Computed values

amorphous mixed oxide of indium, gallium and zinc in the atomic proportions 4:2:3, In atom (with a share of the trapped electrons; neighbours O at 2.10, 2.13, 2.16 and 2.24 Å; nearest metal In at 2.83 Å; 2.65 Å from the defect) at interstitial H (charge -1; as a hydroxyl; nearest metals Zn at 2.4 Å, In at 2.7 Å, In at 2.8 Å, In at 2.8 Å and Ga at 3.4 Å) by LAK on r²SCAN geometries (remark: such values missed their lab check, which had only other elements; a learned potential made the glass; it may ionize in a larger cell; metals trap two of the electrons, and in HSE06 such forms are almost never as stable as charge +1; includes a lasting rearrangement of the glass) => ¹¹⁵In quadrupolar coupling constant C_Q 361 MHz, quadrupolar asymmetry parameter ηQ 0.11
anosovite-type tantalum(V) nitride, Be_Ta, 8f site, CN = 6 (N), mean bond length 2.09 Å, with elemental-phase reservoirs by r²SCAN with HSE06 band edges (remark: not checked against measurements) => E_form (EF at midgap) 4.87 eV, most stable charge state with the Fermi level at midgap 1 e
TaH2Cp2 adsorbed on N-terminated ε-TaN(10-11) by RPBE//rev-vdW-DF2 (remark: the same calculation in rev-vdW-DF2 missed its lab check; an adsorbate's ring lies on the surface, and has nearly left its metal) => formation energy (reference species: Ta(s), CH4(g), H2(g)) 10.87 eV
the aqueous oxidation of the Ge-Ge bond of GeH2(GeH3)-GeH3 (a cluster model of germanium) by H2O2, no further explicit waters, etchant at 1 mol/L, one-step oxidation by r²SCAN-D4/SMD//B3LYP-D4 (remark: this method missed its lab check) => ΔGRC relative to isolated reactants (T = 25 °C) 22.3 kJ/mol, Gibbs energy ΔG of the post-reactive complex relative to the reactants at infinite separation (25 °C) -328.1 kJ/mol
amorphous mixed oxide of indium, gallium and zinc in the atomic proportions 5:1:6, metal atom (of those within 4 Å) whose 1s level changes most at an O vacancy (charge +2) by r²SCAN ΔSCF (remark: not checked against measurements; a learned potential made the glass; without the cell's charged background, about 0.2 eV higher per unit of positive charge; some sites include a lasting rearrangement of the glass) => average Zn 2p chemical shift at 14 zinc sites from the mean zinc binding energy in the defect-free film 0.53 eV, lowest Zn 2p binding energy shift among 14 Zn sites with respect to the Zn average in the defect-free film -0.32 eV, ΔBE(Zn 2p) relative to the Zn mean in the defect-free film (max of 14 Zn sites) 0.96 eV, Zn 2p core-level shift (CLS) averaged over the 5 sites with 3 O as bonded neighbours and referenced to the mean Zn binding energy in the defect-free film 0.86 eV, Zn 2p core-level shift (CLS) averaged over the 8 sites with 4 O as bonded neighbours and referenced to the mean Zn binding energy in the defect-free film 0.33 eV
reaction H2* → 2 H* on Si-terminated MnP-type RhSi(011) (axes b < a < c) precovered with 15.2 H per nm², cell cross-section 1.58 nm^2 by harmonic transition-state theory on optB88-vdW//rev-vdW-DF2 (remark: the same calculation in rev-vdW-DF2 missed its lab check on clean surfaces' barriers) => log10 of the rate constant of the forward reaction in s⁻¹ at 200 °C 5.9, log10 of the rate constant of the forward reaction in s⁻¹ at 300 °C 6.6, log10 of the rate constant of the forward reaction in s⁻¹ at 400 °C 7.1, common logarithm of the rate constant of the back reaction in s⁻¹ per site, at 300 °C and unit coverages 12.5
HCOOH* dissociation to CHOH* + O* on CH2CHCH2/Mo(321) with 2.7 CH2CHCH2 species/nm², cell cross-section 1.11 nm^2 by harmonic transition-state theory on optB88-vdW//rev-vdW-DF2 (remark: the same calculation in rev-vdW-DF2 missed its lab check on clean surfaces' barriers; any barrier to entering the layer is left out) => log10 γ (reaction probability per gas-phase collision with the surface, no blocking by the layer, 300 °C) 0.0
amorphous InGaZnO4 with 6.9 OH per nm², Hf atom (in C6H16HfN2; bonded to 2 N, and to 3 O of the surface) of the adsorbed product of the step O-H* + O-Hf(NEtMe)3* → (O)2Hf(NEtMe)2* + HNEtMe (earlier: Hf(NEtMe)4 binds at O-H and loses NEtMe as HNEtMe), coverage 0.86 per nm² by PBEsol ΔSCF on r²SCAN+rVV10 geometries (remark: its lab check passed, but had no case like this; one small patch, and a learned potential made the glass; the surface is metastable, as it has a lower form; its calibration, in a metal, may not carry over; the product may have lower forms; less sure for a transition metal in a compound) => Hf 4f7/2 BE (vs. E_vac of the adsorbate-free surface, one-point calibration to experiment) 20.31 eV
cristobalite-like germanium diselenide [I-42d, tetragonal], Rh_Ge, chemical potentials referenced to the elemental phases by r²SCAN+rVV10 with HSE06 band edges (remark: not checked against measurements) => E_form (EF at midgap) 1.42 eV, most stable charge state with the Fermi level at midgap -1 e
zinc-blende GeSi [F-43m], Na on Ge's site by DD-RSH-CAM => trap level Et − Ev (0/+1) 0.19 eV, trap depth Ec − Et (0/+1) 0.82 eV
an O vacancy with added 2 H near the interface of amorphous Al2O3 on amorphous In3GaZn2O8, 0.4 Å into the amorphous Al2O3 from interface 1 by r2SCAN meta-GGA (remark: one site in one model; one charge is only metastable; the passivant doesn't stay bonded at the defect; its depth differs with its charge; the same calculation in HSE06 missed its lab check) => thermodynamic transition level ε(+4/+2) relative to the valence band maximum of amorphous In3GaZn2O8 1.73 eV, thermodynamic transition level ε(+3/+2) relative to the valence band maximum of amorphous In3GaZn2O8 -0.20 eV
aqueous reaction Si(NH2)3-NH2 + H3PO4 + H3O⁺ (Si–N cleavage, silicon nitride cluster model), 3 additional explicit water molecules, 1 M preassociated etchant, associative pathway by ωB97M-V/C-PCM//B3LYP-D4 (remark: this method missed its lab check) => ΔGRC relative to isolated reactants (T = 25 °C) -44.3 kJ/mol, relative Gibbs energy of TS1 (Si-O formation, 25 °C, separated reactants taken as zero) -32.9 kJ/mol, free-energy difference at 25 °C (first intermediate, an adduct, minus separated reactants) -45.3 kJ/mol, ΔG(separated reactants → TS2) at 25 °C with 4 H transfers in TS2 -22.6 kJ/mol, Gibbs energy ΔG at 25 °C of the third intermediate (an adduct) referenced to infinitely separated reactants -116.2 kJ/mol